The reaction Si2H6(g) → Si2H5* + H* (dissociative adsorption) at two neighbouring top atoms (bare Si and bare Si) on otherwise H-saturated Si(111) (A = 1.15 nm² per surface cell) was studied in transition-state theory on RPBE//r²SCAN+rVV10 (remark: r2SCAN+rVV10 missed its lab check on barriers; the saddle may be that of another motion), where its log10 of the rate of crossing the barrier in s⁻¹ (from the gas at 1 Torr, per free site, 400 °C) equals -0.1, its log10 of the rate of crossing the barrier in s⁻¹ (from the gas at 1 Torr, per free site, 600 °C) equals 0.4, its log10 of the rate of crossing the barrier in s⁻¹ (from the gas at 1 Torr, per free site, 800 °C) equals 0.8 and its log10 of the rate of crossing the barrier in s⁻¹ (from the gas at 1 Torr, per free site, 1000 °C) equals 1.0.
Within transition-state theory on r²SCAN+rVV10, the reaction Si-O + HF → Si-F + H-O of one molecule with one Si-O bond in reduced-density amorphous SiO₂ (one typical bond, r = 1.62 Å, θ(Si–O–Si) = 129°, nearest neighbors of attacked Si: 4 O, of leaving O: 2 Si) (remark: not checked against measurements; the glass is a bond-switching model; no tunnelling or back reaction) is found to have a log10 of the prefactor in s⁻¹ (including the zero-point term, 25 °C) of 12.7, a log10 of the rate constant in s⁻¹ (once the molecule is beside the bond, 400 °C) of 2.2, a log10 of the rate per bond in s⁻¹ (in equilibrium with the gas at 1 bar, 400 °C) of -1.0, a log10 of the prefactor in s⁻¹ (including the zero-point term, 400 °C) of 12.0, a log10 of the rate constant in s⁻¹ (once the molecule is beside the bond, 900 °C) of 6.1 and a log10 of the rate per bond in s⁻¹ (in equilibrium with the gas at 1 bar, 900 °C) of 1.8.
Within HSE06 hybrid DFT, a nitrogen self-interstitial complexed with a nitrogen self-interstitial in wurtzite GaN (space group P6₃mc, hexagonal) (global-minimum configuration found for each charge state) (remark: not checked against measurements) is found to have a lowest principal value of the elastic dipole (positive if it expands the crystal) (charge 0) of 15.3 eV, a middle principal value of the elastic dipole (positive if it expands the crystal) (charge 0) of 23.6 eV and a highest principal value of the elastic dipole (positive if it expands the crystal) (charge 0) of 33.1 eV.
Within PBEsol + Boltzmann transport with a constant mean free path, YRh3C (space group Pm-3m) (r2SCAN structure) (remark: the same calculation in r2SCAN missed its lab check; the mean Hall coefficient's sign depends on the scattering that is assumed) is found to have an ordinary weak-field Hall coefficient at 295 K (negative if electron-like) of -11.5 ×10⁻¹⁰ m³/C.
A Zn atom (bonded to 3 O and 1 H; to 4 O without the defect; 1.82 Å from the defect) at an O vacancy holding one H (charge +1; as H on metal; the missing O was bonded to 1 In, 2 Ga and 1 Zn; nearest metals Ga at 1.8 Å, Zn at 1.9 Å, In at 2.6 Å, Ga at 2.9 Å and Ga at 3.3 Å) in In-Ga-Zn oxide (amorphous, 1:3:6 metal atomic ratio) was studied in r2SCAN meta-GGA (remark: such values missed their lab check; a learned potential made the glass; includes a lasting rearrangement of the glass), where its quadrupole coupling C_Q of ⁶⁷Zn equals 23.0 MHz and its field-gradient asymmetry η equals 0.36.
The band of the antisymmetric N-H stretch of weakly hydrogen-bonded NH2 bonded to Si (one mode per cell) at the reacting site after the step N-H* + SiMe3Cl → N-SiMe3* + HCl on NH₂/NH-terminated β-Si₃N₄(0001) (6.0 NH₂ nm⁻², 6.0 NH nm⁻²) (in-plane cell area of 1.5 nm²) was studied in DFT (PBEsol) (remark: such values missed their lab check in r2SCAN+rVV10; the product may have lower forms), where its harmonic wavenumber equals 3510 cm-1.
Within DFT-LDA, rutile TiO2 with 1 Ca for Ti and 2 F for O in 8 formula units (lowest arrangement found, stress-free, space group P1, the ideal rutile cell's axes a ≤ b, single domain at 0 K and fixed strain) (remark: the same calculation in r2SCAN+rVV10 missed its lab check; the cell is polar, so this may be a frozen ferroelectric's response; undoped rutile TiO2 comes out much too soft) is found to have a mean static permittivity of 62.8, a static permittivity along a of 63.6, a static permittivity along b of 60.8 and a static permittivity along c of 64.1.
Within ωB97M-V/C-PCM//B3LYP-D4, the aqueous cleavage of the Si-N bond of Si(OH)3-N(SiH3)2 (a cluster model of silicon nitride) by NH2OH (by its O) (3 further explicit waters, etchant at 1 mol/L, associative path) (remark: this method missed its lab check; ωB97M-V's Si-N barriers are far below those from measured etch rates) is found to have a Gibbs energy barrier at 25 °C (largest rise from the reactants or any minimum reached first) of 85.3 kJ/mol and a log10 of the Eyring rate per bond in s⁻¹ (25 °C, 1 mol/L of etchant) of -2.2.
Within HSE06 hybrid DFT, Li on Hf's site in monoclinic HfO2 (space group P21/c) (net spin 3 μB at charge +2 and 2 μB at charge +1) (remark: the same atoms are lower as another defect; the spin is unsure; such values missed their lab check) is found to have an effective phonon energy (charge +2, along the +2/+1 configuration coordinate) of 25 meV, a relaxation energy (charge +1, from the geometry of charge +2) of 1.25 eV, a Huang Rhys factor (charge +1, from the geometry of charge +2) of 37, an effective phonon energy (charge +1, along the +2/+1 configuration coordinate) of 29 meV and an emission width at 0 K (electron capture at charge +2) of 0.54 eV.
the Cl_O defect in a-In-Ga-Zn-O with a cation ratio of In:Ga:Zn = 2:2:1 (O site originally coordinated by three In atoms at 2.04, 2.06 and 2.07 Å) was studied in HSE06 (relaxed in HSE06) (remark: a learned potential made the glass; not checked against measurements; one site in one model), where its transition level below conduction band (+1/-1) equals -0.67 eV.
the gas-phase reaction WO2I2 + SiH4 → WO2HI + SiH3I was studied in r²SCAN-D4//PBE0-D3(BJ) (remark: not checked against measurements), where its reaction enthalpy at 298 K equals 62.0 kJ/mol.
Within transition-state theory on optB88-vdW//r²SCAN+rVV10, the reaction Ru(tmm)(CO)3 → Ru(tmm)(CO)2* + CO (Ru(tmm)(CO)3 = tricarbonyl(trimethylenemethane)ruthenium) at a full inhibitor layer of (dimethylamino)trimethylsilane (bound by SiMe3(NMe2) + H* → SiC3H9* + C2H7N; 3.9 per nm²), less one molecule per cell, on non-crystalline Ta₂O₅ with 4.7 surface OH groups per square nanometer (10 Pa gas pressure, 1.27 nm² cell) (remark: not checked against measurements; one patch of a glass that a learned potential made; the slab has a lower form; with estimated vibrations) is found to have a Arrhenius activation energy of the reaction from the adsorbed state (250 °C) of 1.97 eV, a log10 of the rate constant of the reaction from the adsorbed state in s⁻¹ (250 °C) of -6.2, a log10 of the reverse rate constant in s⁻¹ (250 °C) of 11.4 and a log10 of the reaction probability per collision (250 °C) of -18.5.